Q: What does r2SCAN ΔSCF on r2SCAN+rVV10 geometries give for a surface Hf atom (bonded to 6 O, and to N of the adsorbate; 1.1 Å below the adsorbate-free surface's top heavy atom) beside reacted Sn(NMe2)4 (turned into C8H25N4Sn (with H from the slab, on Hf and O)) on HfO2(001) (monoclinic, hydroxylated, bridging OH at 7.6 nm⁻²) (0.95 nm⁻² coverage) (remark: its lab check passed, but had no case like this; other products may be lower; less sure for a transition metal in a compound)?
A: The ΔEB(Hf 4f7/2) relative to the substrate line is 0.06 eV, the Hf 4f7/2 XPS shift due to initial-state effects, measured from the substrate's own peak is 0.02 eV and the relaxation contribution to the Hf 4f7/2 chemical shift with respect to the substrate peak is 0.04 eV.